| Compound | Symmetry | Method | Formation energy [eV per atom] |
|---|---|---|---|
| FeN | F-43m | r2SCAN meta-GGA | -0.2 |
| monoclinic Mg3 Mn1 O4 | C2/m | r2SCAN+U | -2.8 |
| cubic Cu1 Fe31 | Fm3̄m | r2SCAN meta-GGA | 0.0 |
| cubic N64 Sc1 Ta63 | Fm3̄m | r2SCAN meta-GGA | -1.0 |
| monoclinic K1 S2 Sb1 | C2/c | r2SCAN meta-GGA | -0.9 |
| MgTi3N4 | I4/mmm | r2SCAN meta-GGA | -1.8 |
| orthorhombic Se1 Zr2 | Pnnm | r2SCAN meta-GGA | -1.1 |
| triclinic Cr7 Cs24 Nb1 O28 | P1 | HSE06 hybrid DFT | -1.7 |
| tetragonal Al2 Cu1 V1 | P4/mmm | r2SCAN+rVV10 | -0.2 |
| monoclinic Al31 P16 Sb16 Y1 | C2 | HSEsol | -0.5 |
| monoclinic Bi7 Ga1 O32 Sb8 | C2 | r2SCAN meta-GGA | -1.5 |
| monoclinic Ga1 La5 | C2/m | r2SCAN meta-GGA | -0.2 |
| KGaTe2 | I-42d | r2SCAN+rVV10 | -0.8 |
| orthorhombic Sb1 Sc1 Se3 | Pnma | r2SCAN+rVV10 | -1.1 |
| Ca2ScPt7As3 | I-4m2 | r2SCAN meta-GGA | -1.0 |
| Mg2Ta2O7 | P21/c | r2SCAN meta-GGA | -3.0 |
| triclinic Ag1 As24 N8 Sn15 Zn16 | P1 | r2SCAN meta-GGA | -0.1 |
| rhombohedral Cd1 Ga1 P1 S1 | R3m | HSE06 hybrid DFT | -0.6 |
| monoclinic Ca2 Cu1 In3 | Cm | r2SCAN meta-GGA | -0.5 |
| orthorhombic Ge4 Ni3 Zr2 | Cmce | DFT (PBEsol) | -0.7 |
| tetragonal Be1 Hg4 Se5 | I4̄ | r2SCAN+rVV10 | -0.4 |
| wurtz-stannite Cu₂MgSiS₄ | - | HSEsol | -0.9 |
| InAsTe3 | Cmc21 | r2SCAN+rVV10 | -0.2 |
| hexagonal Au5 Ba1 | P6/mmm | r2SCAN+rVV10 | -0.5 |
| TmPt2 | Fd-3m | r2SCAN meta-GGA | -1.2 |
| rhombohedral Ca3 Li1 O6 Ru1 | R3̄c | r2SCAN meta-GGA | -2.5 |
| orthorhombic As3 In5 Se3 | Pmm2 | HSEsol | -0.5 |
| triclinic ordered Ba₀.₈₇₅Ca₀.₁₂₅WN₃ | P1 | HSE06 hybrid DFT | -0.6 |
| orthorhombic La1 Mg1 Ru1 | Cmce | r2SCAN meta-GGA | -0.2 |
| trirutile FeTa₂O₆ | - | r2SCAN meta-GGA | -2.7 |
| RbHf4S8 | R-3m | r2SCAN+rVV10 | -1.8 |
| orthorhombic Ca1 Si16 Y15 | Cmm2 | r2SCAN meta-GGA | -0.9 |